r2SCAN+rVV10 run on Rb2S6Sb2U (C2/m) finished: theoretical least direct gap = 0.88 eV
r2SCAN+rVV10 run on Ca2Cl6Cs3 (I4/mmm) finished: formation energy = -2.4 eV per atom
r2SCAN run on CaInMg (P4/nmm) finished: energy above hull = 8 meV/atom
HSE06 + spin-orbit coupling run on Ba3Ga2Sb4 (C2/m), holes finished: Seebeck coefficient at 300 K (doping 1e+18 per cm³) = -8 μV/K, Seebeck coefficient at 300 K (doping 1e+19 per cm³) = -8 μV/K, Seebeck coefficient at 300 K (doping 1e+20 per cm³) = -3 μV/K
r2SCAN run on Au4In9Y11 (Cmmm), 197Au Mössbauer spectrum finished: quadrupole splitting (Au) = 1.25 mm/s, field gradient Vzz (Au) = 11.4 ×10²¹ V/m², field gradient's asymmetry (Au) = 0.45
r2SCAN + spin-orbit coupling run on Fe2NiPd6 (Fmmm) finished: magnetic anisotropy constant = 0.024 MJ/m³, magnetic anisotropy energy = 0.0062 meV per magnetic atom
r2SCAN + spin-orbit coupling run on GeNi5Pt6 (Immm) finished: orbital moments (spins along c, Ge) = -0.006 μB, orbital moments (spins along a, Ge) = -0.005 μB
r2SCAN + spin-orbit coupling run on Zr3Co8Ga (R3m) finished: magnetic anisotropy constant = 0.13 MJ/m³, magnetic anisotropy energy = 0.016 meV per magnetic atom, magnetic anisotropy field = 0.49 T, magnetic hardness parameter = 0.61